DFT results

MnP-type PdGe(010) in Pnma, 3.6 Å thick layer / r²SCAN / workfunction 4.95 eV
NbTiN2(001) in I41/amd, 10.7 Å thick layer / GGA-PBE / workfunction 2.87 eV